DFT results

vdW-DF predicts that MoRuNi2 [C2/m] has a density of states within about 0.4 eV of the Fermi level of 0.962 states/eV per atom.